Formula	Symmetry	Method	Result
Ca3Ir2Ga4	C2/m	r2SCAN meta-GGA	bare plasma frequency ω_pl 3.28 eV; rms band velocity at the Fermi level 4.69 ×10⁵ m/s; ρ_0λ product 23.3 ×10⁻¹⁶ Ω m²; lowest Drude plasma frequency 1.91 eV; largest principal value of ω_p 4.30 eV; resistivity–mean free path product along the best axis 14.4 ×10⁻¹⁶ Ω m²
Ag3Au12Al	P4/mmm	r2SCAN meta-GGA	bare plasma frequency ω_pl 7.01 eV; rms band velocity at the Fermi level 10.8 ×10⁵ m/s; ρ_0λ product 11.2 ×10⁻¹⁶ Ω m²; lowest Drude plasma frequency 6.79 eV; largest principal value of ω_p 7.12 eV; resistivity–mean free path product along the best axis 10.8 ×10⁻¹⁶ Ω m²
Ru2PdAl3	P4/mmm	r2SCAN meta-GGA	bare plasma frequency ω_pl 5.41 eV; rms band velocity at the Fermi level 6.57 ×10⁵ m/s; ρ_0λ product 12.2 ×10⁻¹⁶ Ω m²; lowest Drude plasma frequency 3.94 eV; largest principal value of ω_p 6.02 eV; resistivity–mean free path product along the best axis 9.58 ×10⁻¹⁶ Ω m²
Ba6BiPo2I3	C2/m	r2SCAN+rVV10	bare plasma frequency ω_pl 3.00 eV; rms band velocity at the Fermi level 6.37 ×10⁵ m/s; ρ_0λ product 35.6 ×10⁻¹⁶ Ω m²; lowest Drude plasma frequency 2.94 eV; largest principal value of ω_p 3.03 eV; resistivity–mean free path product along the best axis 34.9 ×10⁻¹⁶ Ω m²
Mg2Ag3In	Cmmm	r2SCAN meta-GGA	bare plasma frequency ω_pl 6.88 eV; rms band velocity at the Fermi level 12.0 ×10⁵ m/s; ρ_0λ product 12.9 ×10⁻¹⁶ Ω m²; lowest Drude plasma frequency 6.67 eV; largest principal value of ω_p 7.27 eV; resistivity–mean free path product along the best axis 11.6 ×10⁻¹⁶ Ω m²
ordered CoSe0.5S0.5	P2	r2SCAN+rVV10	bare plasma frequency ω_pl 1.86 eV; rms band velocity at the Fermi level 2.25 ×10⁵ m/s; ρ_0λ product 32.9 ×10⁻¹⁶ Ω m²; lowest Drude plasma frequency 1.35 eV; largest principal value of ω_p 2.21 eV; resistivity–mean free path product along the best axis 23.6 ×10⁻¹⁶ Ω m²
Y4CoPd3	P4/mmm	r2SCAN meta-GGA	bare plasma frequency ω_pl 4.45 eV; rms band velocity at the Fermi level 5.27 ×10⁵ m/s; ρ_0λ product 14.2 ×10⁻¹⁶ Ω m²; lowest Drude plasma frequency 2.62 eV; largest principal value of ω_p 5.12 eV; resistivity–mean free path product along the best axis 11.3 ×10⁻¹⁶ Ω m²
La4SnAs2S	P2/m	r2SCAN+rVV10	bare plasma frequency ω_pl 1.78 eV; rms band velocity at the Fermi level 4.64 ×10⁵ m/s; ρ_0λ product 74.2 ×10⁻¹⁶ Ω m²; lowest Drude plasma frequency 1.42 eV; largest principal value of ω_p 2.07 eV; resistivity–mean free path product along the best axis 53.9 ×10⁻¹⁶ Ω m²
VCoB	Cmcm	r2SCAN meta-GGA	bare plasma frequency ω_pl 4.29 eV; rms band velocity at the Fermi level 3.28 ×10⁵ m/s; ρ_0λ product 9.74 ×10⁻¹⁶ Ω m²; lowest Drude plasma frequency 3.59 eV; largest principal value of ω_p 4.64 eV; resistivity–mean free path product along the best axis 8.38 ×10⁻¹⁶ Ω m²
Ca2Ir3As4	Fmmm	r2SCAN meta-GGA	bare plasma frequency ω_pl 2.55 eV; rms band velocity at the Fermi level 2.94 ×10⁵ m/s; ρ_0λ product 24.1 ×10⁻¹⁶ Ω m²; lowest Drude plasma frequency 2.12 eV; largest principal value of ω_p 3.22 eV; resistivity–mean free path product along the best axis 16.5 ×10⁻¹⁶ Ω m²
ordered BaIn2.5Ga1.5	P-4m2	r2SCAN meta-GGA	bare plasma frequency ω_pl 3.33 eV; rms band velocity at the Fermi level 7.24 ×10⁵ m/s; ρ_0λ product 35.4 ×10⁻¹⁶ Ω m²; lowest Drude plasma frequency 1.92 eV; largest principal value of ω_p 3.85 eV; resistivity–mean free path product along the best axis 27.2 ×10⁻¹⁶ Ω m²
BaIn7Sn5	Imm2	r2SCAN meta-GGA	bare plasma frequency ω_pl 4.39 eV; rms band velocity at the Fermi level 6.75 ×10⁵ m/s; ρ_0λ product 19.0 ×10⁻¹⁶ Ω m²; lowest Drude plasma frequency 3.85 eV; largest principal value of ω_p 4.81 eV; resistivity–mean free path product along the best axis 16.3 ×10⁻¹⁶ Ω m²
Sc6Ag2CO	Fm-3m	r2SCAN meta-GGA	bare plasma frequency ω_pl 2.18 eV; rms band velocity at the Fermi level 2.21 ×10⁵ m/s; ρ_0λ product 24.5 ×10⁻¹⁶ Ω m²; degree of spin polarization of the current -36 %
FrTlPb	Cm	r2SCAN meta-GGA	bare plasma frequency ω_pl 2.85 eV; rms band velocity at the Fermi level 6.05 ×10⁵ m/s; ρ_0λ product 38.4 ×10⁻¹⁶ Ω m²; lowest Drude plasma frequency 0.36 eV; largest principal value of ω_p 4.82 eV; resistivity–mean free path product along the best axis 13.6 ×10⁻¹⁶ Ω m²
ordered Ti2Hg0.5Cd0.5N	P-6m2	r2SCAN meta-GGA	bare plasma frequency ω_pl 3.88 eV; rms band velocity at the Fermi level 4.20 ×10⁵ m/s; ρ_0λ product 14.6 ×10⁻¹⁶ Ω m²; lowest Drude plasma frequency 3.09 eV; largest principal value of ω_p 4.23 eV; resistivity–mean free path product along the best axis 12.1 ×10⁻¹⁶ Ω m²
Ti3MoC4	I4/mmm	r2SCAN meta-GGA	bare plasma frequency ω_pl 4.74 eV; rms band velocity at the Fermi level 5.58 ×10⁵ m/s; ρ_0λ product 12.5 ×10⁻¹⁶ Ω m²; lowest Drude plasma frequency 3.47 eV; largest principal value of ω_p 5.26 eV; resistivity–mean free path product along the best axis 10.3 ×10⁻¹⁶ Ω m²